DFT results

Cl$_{\mathrm{O}}$ in theta-Al$_2$O$_3$ (Wyckoff position 4i (0.16, 0, 0.61), at the chemical potential limit that most favours the defect) was studied in r2SCAN with HSE06 band edges (remark: further charges may be stable), where its defect formation energy at mid-gap equals 1.11 eV.